Calculated properties

Formula; Symmetry; System; Method; Remark; Total magnetic moment per cell [μ_B]; Maximum local spin moment [μ_B]
WMoO6; P4cc; Ta substituting for W, 1 in 4; optB88-vdW; doubtful: the moment doesn't fit the electron count, so bands are partly filled on this k-mesh; 0.512; 0.067